First-principles data

- (10-13) grain boundary in ruthenium with oxygen occupying interstice 1 and replacing the host atom at the compressed site: PET-MAD (a learned potential) segregation energy per defect -1.19 eV, grain boundary energy (GBE) -1.09 J/m2, grain boundary excess volume 0.977 angstrom